Formula, System, Method, Remark, Result
amorphous HfO2 with 6.7 OH/nm², "reaction O-H* + MoOF4 → O-MoOF3* + HF, 1.19 nm² supercell", r2SCAN+rVV10, this method missed its lab check on barriers; includes a rearrangement of the surface; one patch of a glass that a learned potential made; the adsorbed molecule has a nearly broken bond; the products lie above the transition state; the saddle covers only part of the step, activation barrier (from the adsorbed state) 0.85 eV
amorphous Si3N4 with 4.3 NH2 and 4.3 NH per nm², "(tert-butyl)phosphine adsorbed, 1.16 nm² cell, gas at 10 Pa", transition-state theory on optB88-vdW//r2SCAN+rVV10, not checked against measurements; one patch of a glass that a learned potential made; the slab has a lower form, "log10 of the equilibrium fractional coverage by the intact molecule, ignoring reactions (250 °C) -6.8"
Cu(111) with a terrace F coverage of 1.1 nm⁻², "etch step *Cu + *F → CuF(g) (the Cu is an adatom, and takes F from the terrace), 0.88 nm² surface cell", r2SCAN+rVV10, -, Bader charge of the reacting F atom at the transition state -0.74 e
the gas-phase dissociative ionization e⁻ + CFBrI2 → CFBrI⁺ + I + 2 e⁻, -, PBE0-D3(BJ)//ωB97X-D3(BJ), -, thermochemical threshold energy at 0 K 9.61 eV